Q: What does r2SCAN + SOC give for Ge3As2Te6 [R-3m, no. 166]?
A: The spin splitting ΔEVB is 0.00 meV, the VB spin-splitting coefficient α is 0.00 eV Å, the conduction-band spin splitting Δc is 0.00 meV and the conduction-band spin-splitting coefficient α is 0.00 eV Å.

Task: estimate the r2SCAN + SOC result for NbP2Se8 [P-4n2].
Answer: spin splitting ΔEVB 0.00 meV and conduction-band spin splitting Δc 15 meV